Computed values

Compound & Symmetry & System & Functional & Remark & Result \\
\hline
tetragonal In1 Na1 Te2 & I4/mcm & - & r2SCAN+rVV10 with independent particles and HSE06's gap, at long wavelengths & - & long-wave birefringence by independent particles 0.316; long-wave refractive index by independent particles 2.86 \\
monoclinic K$_{2}$ZnI$_{4}$ (potassium tetraiodozincate) & P2$_{1}$ & - & DFT-r2SCAN & - & density 3.68 g/cm³; energy above competing phases -12 meV/atom; cohesive energy 2.46 eV/atom \\
MnP-type vanadium arsenide & Pnma & nonmagnetic calculation & r2SCAN+rVV10 & - & energy of formation -0.60 eV per atom \\
rhombohedral In2 Nb1 S2 & R3m & wavelength: 633, thickness: 10 & DFT-r2SCAN & - & least plasma energy over polarisations 1.70 eV; ratio of the second-greatest to the greatest of the three principal plasma energies 1; width of the clear window above the lowest plasmon 0.00 eV; reflectance at 633 nm 63 %; plasmonic quality −ε1/ε2 at 633 nm 0.71; lightness L* 74 \\
GaTeBr3Cl4 & P213 & - & r2SCAN+D4 & - & volume 34.3 Å³ per atom \\
AcRuH3 & Pm-3m & - & DFT-PBEsol & - & logarithmic mean energy of the phonons that couple 20.1 meV; London penetration depth without defects 43 nm; coherence length without defects 217 nm; spread of the superconducting gap over the Fermi surface 57 %; product of λ and the phonons' mean square energy 1835 meV² \\
tetragonal Ba2 O2 Te1 Zn1 & P4/mmm & - & DFT-r2SCAN & - & mean electron mass 0.26 electron masses \\
tetragonal Ba1 K2 Sn1 Te4 & I$\bar{4}$2m & - & r2SCAN+rVV10 & - & calculated Kane energy of the transition across the least direct gap 0.00 eV; calculated height of the onset of absorption above the band gap 0.75 eV \\
cubic Li1 Sb1 Tl1 & F$\bar{4}$3m & - & r2SCAN, from the optical spectrum & - & plasma energy of the free electrons 6.66 eV \\
rhombohedral Bi1 In1 Se3 & R3m & - & HSE06+D3 & - & net moment 0.00 μB per atom \\
BaPr2Zn4S8 & P2/m & - & DFT-r2SCAN & 4f moments left out & net moment 0.00 μB per atom \\
rhombohedral Cl6 Na2 Rb1 Tb1 & R3 & - & DFT-PBEsol & - & density 2.94 g/cm³ \\
hexagonal Ba$_{4}$OCl$_{6}$ (barium oxychloride) & P6$_{3}$mc & - & r2SCAN+rVV10 & - & largest coupling of a longitudinal thickness vibration 3.5 %; largest longitudinal piezoelectric strain coefficient 14.0 pC/N; largest longitudinal piezoelectric stress coefficient 0.32 C/m²; largest transverse coefficient e31,f of a clamped film 0.28 C/m²; largest longitudinal piezoelectric voltage coefficient 181.8 mV m/N; largest harvesting figure e31,f²/ε 1.1 GPa \\
MgPb2H & P4/nmm & - & isotropic Eliashberg theory in PBEsol & - & superconducting temperature by isotropic Eliashberg theory 6.1 K \\
hexagonal LaCl (lanthanum monochloride) & P6$_{3}$/mmc & - & isotropic Eliashberg theory in PBEsol & - & superconducting temperature by isotropic Eliashberg theory 0.0 K \\
SrMgSi & P4/nmm & - & rev-vdW-DF2 & - & net moment 0.00 μB per atom \\